Calculated properties

Crystal  Symmetry  System  Functional  Remark  Ionization energy [eV]  experiment
hexagonal diamond elemental silicon  P6₃/mmc  (112̄0) surface plane, slab thickness 5.7 Å, H-passivated  hybrid DFT (HSE06)  -  5.69  -
ordered Cd₀.₅Zn₀.₅Te  R3m  (112̄0) surface plane, film thickness 9.0 Å  PBEsol+D3(BJ)  -  5.34  -
low cristobalite (silicon dioxide)  -  (100) surface plane, film thickness 10.2 Å  DFT-PBE  -  7.06  SiO2 (amorphous): ionisation energy = 9.4 eV
AlB₃P₄  C2/m  two-dimensional structure, 1 monolayer  rVV10  -  5.43  -
vacancy-ordered double perovskite rubidium hexachlorotitanate(IV)  Fm3̄m  (111) surface plane, film thickness 17.1 Å  DFT (LDA)  -  6.81  -
lanthanum orthoantimonate (LaSbO₄)  Pbcn  (010) surface plane, film thickness 12.9 Å  DFT-PBE  -  5.09  -
thortveitite-type indium digermanate  C2/m  (110) surface plane, film thickness 16.0 Å  hybrid DFT (HSE06)  -  8.59  -
wurtzite aluminium phosphide  -  (101̄0) surface plane, film thickness 10.0 Å  DFT-PBEsol  -  5.71  -
scandium sesquisulfide (Sc₂S₃)  C2/m  (010) surface plane, film thickness 21.9 Å  vdW-DF-cx  -  5.23  -
ordered W₀.₅Mo₀.₅Se₂  Pmma  two-dimensional structure, 1 monolayer  DFT (r2SCAN)  -  5.38  -
germanium(IV) sulfide (GeS₂)  -  two-dimensional structure  LAK  -  6.16  -
MgZn2SeTe2  Imm2  (100) surface, 8.5 Å film  DFT-PBEsol  -  5.46  -
rock-salt magnesia  -  (110) surface plane, film thickness 10.5 Å  r²SCAN+D4  -  4.81  MgO (Fm-3m): ionisation energy = 9.1 eV (UPS)
LiAg₃Cl₄  C2/m  (100) surface plane, film thickness 12.8 Å  HSE06@PBE  -  7.16  -
ordered Ge₀.₂₅Si₀.₇₅  R3m  (112̄0) surface plane, slab thickness 11.6 Å, H-passivated  DFT-PBEsol  -  4.53  -
zinc-blende gallium(III) phosphide  -  (110) surface plane, film thickness 15.6 Å  DFT-PBEsol  -  5.34  ionisation energy = 5.98 eV (single crystal, (110) face, 1x1 surface)
ordered Cd₀.₅Zn₀.₅Se  P3m1  (112̄0) surface plane, film thickness 6.2 Å  DFT-PBEsol  -  5.86  -
CuPt-ordered In₀.₅Al₀.₅P  -  (112̄0) surface plane, film thickness 4.0 Å  PBE+D3(BJ)  -  5.62  -
Ga₂AlAs₂Sb  P3m1  (112̄0) surface plane, film thickness 10.3 Å  DFT-PBEsol  -  4.87  -
rutile MgF2  P42/mnm  (001) surface, 7.5 Å film  PW91  -  7.79  -
HfSSe  P3m1  sheet, 1 layer  r²SCAN+rVV10  doubtful  6.01  -
ordered Cd₀.₅Zn₀.₅S  R3m  (112̄0) surface plane, film thickness 3.9 Å  HSE06@PBE  -  6.80  -
ordered Hf₀.₅Ti₀.₅O₂  C2/m  (100) surface plane, film thickness 15.2 Å  WC  -  5.75  -
BiSbSeTe2  C2/m  sheet, 2 layers  DFT (LDA)  -  5.18  -